Simulation summary

Calculations on Ta4WC5 (space group C2/m) with GGA-PBEsol yield a mean distance between the tungsten site and the 6 closest atoms of 2.203 Å.
With r²SCAN, we obtain for monoclinic HfN3W2 (space group P2/m) a mean distance between the tungsten site and the 6 closest atoms of 2.203 Å.
With GGA-PBEsol, we obtain for monoclinic CNTiW (space group Cm) a mean distance between the tungsten site and the 6 closest atoms of 2.158 Å.
With GGA-PBEsol, we obtain for HfMoZrWO8 (space group P2) a mean distance between the tungsten site and the 6 closest atoms of 1.979 Å.
With PBE+D3(BJ), we obtain for W2S3Se (space group Cm) a mean distance between the tungsten site and the 6 closest atoms of 2.439 Å.
With rev-vdW-DF2, we obtain for monoclinic Se4TaW (space group P2/m) a mean distance between the tungsten site and the 6 closest atoms of 2.570 Å.
With GGA-PBE, we obtain for HfWO4 (space group C2/m) a mean distance between the tungsten site and the 6 closest atoms of 2.061 Å.
With LDA, we obtain for HfWV2S8 (space group P2/m) a mean distance between the tungsten site and the 6 closest atoms of 2.375 Å.
With GGA-PBE, we obtain for monoclinic C3HfTaW (space group C2/c) a mean distance between the tungsten site and the 6 closest atoms of 2.234 Å.
With GGA-PBEsol, we obtain for monoclinic Hf2N4WZr (space group P2/m) a mean distance between the tungsten site and the 6 closest atoms of 2.242 Å.
With rev-vdW-DF2, we obtain for PtWSe4 (space group P2/m) a mean distance between the tungsten site and the 6 closest atoms of 2.552 Å.
Calculations on WReS2Se2 (space group Pm) with PBE+D3(BJ) yield a mean distance between the tungsten site and the 6 closest atoms of 2.470 Å.
With PBE+D3(BJ), we obtain for monoclinic S5Se3Ta2W2 (space group Pm) a mean distance between the tungsten site and the 6 closest atoms of 2.464 Å.
Calculations on W2V2S7Se (space group Pm) with PBE+D3(BJ) yield a mean distance between the tungsten site and the 6 closest atoms of 2.434 Å.
With GGA-PBEsol, we obtain for monoclinic Hf2O8SiW (space group Pm) a mean distance between the tungsten site and the 6 closest atoms of 2.040 Å.
With rev-vdW-DF2, we obtain for MoVW2Se8 (space group P2/m) a mean distance between the tungsten site and the 6 closest atoms of 2.551 Å.